- ordered Al$_{0.75}$In$_{0.25}$ (space group I4/mmm, #139), Pb on the Al site (site 2 of 2), 1 in every 24 substituted: rev-vdW-DF2 substitutional energy 0.7 eV